Computed values

formula	symmetry	method	remark	energy of mixing ΔE_mix (reference states: GaAlGeO₅ and GaAlSiO₅, both in space group Pc) [meV/atom]
Ga4Al4Si3GeO20	P1	GGA-PBEsol	doubtful: it includes the strain energy of another functional's geometry	3.500
Ga₂Al₂SiGeO₁₀	P1	r²SCAN	-	1.742